Simulation summary

V2Ru5As [Pbam] was studied in r2SCAN, where its C11 equals 469 GPa, its C12 equals 133 GPa, its C13 equals 203 GPa, its C22 equals 410 GPa, its C23 equals 275 GPa and its C33 equals 370 GPa.
Within r2SCAN, KBeP [C2/m] is found to have a mean net atomic charge of K from Bader analysis of 0.79 e, a mean net atomic charge of Be from Bader analysis of 1.60 e and a mean net atomic charge of P from Bader analysis of -2.39 e.
KGeF3 [P21/m] was studied in r2SCAN+rVV10, where its K-site Vzz equals 1.43 ×10²¹ V/m², its K quadrupolar asymmetry parameter ηQ equals 0.59, its size of the K NMR quadrupolar coupling CQ equals 2.08 MHz, its highest NQR transition frequency for K equals 1.10 MHz, its Ge-site Vzz equals -19.7 ×10²¹ V/m² and its Ge quadrupolar asymmetry parameter ηQ equals 0.03.
Within r2SCAN, Sr(NO2)2·H2O [P21] is found to have a C44 of 15.2 GPa, a C55 of 15.4 GPa, a C66 of 24.1 GPa, a C15 of 2.5 GPa, a C25 of 1.6 GPa and a C35 of 0.0 GPa.
Within r2SCAN+rVV10, K2Zn2MnTe4 [C2/m] is found to have a number of 5s electrons per tellurium atom in filled states of 1.9, an occupied Te 5s band centre relative to the VBM of -11.40 eV, a number of 5p electrons per tellurium atom in filled states of 5.1 and an occupied Te 5p band centre relative to the VBM of -2.76 eV.
PdPt3Zn4 [I4/mmm] was studied in r2SCAN, where its bare Drude plasma energy equals 7.18 eV, its smallest principal value of unscreened ħω_p equals 6.24 eV, its lowest plasmon energy ħω_pl equals 16.14 eV, its −Re(ε)/Im(ε) at a wavelength of 633 nm equals 0.41, its solar absorptance at zero transmittance equals 34 % and its daylight transmission at 10 nm thickness equals 32 %.
Within HSE06, SrPdV2O8 [P-3m1] is found to have a calculated energy band gap of 3.22 eV.
V2O2IBr [Pmm2] was studied in r2SCAN+U+rVV10 shifted to the HSE06 gap, where its refractive index in the long-wavelength limit equals 2.23, its electronic contribution to the dielectric constant equals 4.99, its refractive index at 589 nm equals 2.45, its static electronic birefringence equals 0.231, its birefringence at 589 nm equals 0.440 and its optical absorption edge at 1 μm⁻¹ (direct transitions only) equals 2.06 eV.